Simulation summary

When a neutral C_i center in LaSiZn in P63/mmc (36 atoms per supercell) is calculated with DFT-PBEsol, the mean density of states in a window of roughly ±0.4 eV centred on E_F is 0.534 states/eV per atom.
When an Au_Pd center in InMg3Pd3 in R-3m (site fraction 1/12) is calculated with DFT (LDA), the mean density of states in a window of roughly ±0.4 eV centred on E_F is 0.357 states/eV per atom.
When a neutral P vacancy (site 2 of 2) in Pd2P in P31m (27-atom cell) is calculated with DFT-HSE06, the mean density of states in a window of roughly ±0.4 eV centred on E_F is 0.264 states/eV per atom.
When Mn2RhSe4 in P1 is calculated with DFT-PBEsol, the mean density of states in a window of roughly ±0.4 eV centred on E_F is 0.614 states/eV per atom, the spin polarisation in the vicinity of the Fermi level is 11.99 % and the largest local magnetic moment (spin contribution) is 3.128 μ_B.
When a Hf_Nb center in AuNb6Rh in Pm-3 (site fraction 1/24) is calculated with DFT-PBEsol, the mean density of states in a window of roughly ±0.4 eV centred on E_F is 0.983 states/eV per atom.
We ran MVS on GaNNb2 in P63/mmc and found that its mean density of states in a window of roughly ±0.4 eV centred on E_F is 0.445 states/eV per atom.
We ran DFT-PBEsol on a Fe_Co center (site 3 of 6) in Co6Cu5Ni in Pm (site fraction 1/12) and found that its mean density of states in a window of roughly ±0.4 eV centred on E_F is 1.002 states/eV per atom, its spin polarisation in the vicinity of the Fermi level is -62.88 %, its total magnetic moment per cell is 21.36 μ_B and its largest local magnetic moment (spin contribution) is 2.548 μ_B.
We ran DFT (LDA) on a neutral V_C center (site 1 of 2) in C3O2Zr6 in C2/m (33 atoms per supercell) and found that its mean density of states in a window of roughly ±0.4 eV centred on E_F is 0.382 states/eV per atom.
When Rh6Ti5V in Immm is calculated with DFT-PBEsol, the mean density of states in a window of roughly ±0.4 eV centred on E_F is 0.765 states/eV per atom, the Voigt–Reuss–Hill shear modulus is 78.21 GPa, the VRH-averaged elastic modulus E is 209.4 GPa, the Poisson's ratio from the Hill-averaged bulk and shear moduli is 0.339, the polycrystalline longitudinal sound velocity is 6.024 km s⁻¹ and the polycrystalline transverse sound velocity is 2.974 km s⁻¹.
We ran HSEsol on Al7Ti in Fm-3m and found that its mean density of states in a window of roughly ±0.4 eV centred on E_F is 0.508 states/eV per atom.
We ran r2SCAN+D3(BJ)-ATM on N4Sc3Ti in Cmmm and found that its mean density of states in a window of roughly ±0.4 eV centred on E_F is 0.190 states/eV per atom.
We ran DFT-PBEsol on an Au_Cu center in AlCu4Hf in F-43m (site fraction 1/16) and found that its mean density of states in a window of roughly ±0.4 eV centred on E_F is 0.444 states/eV per atom.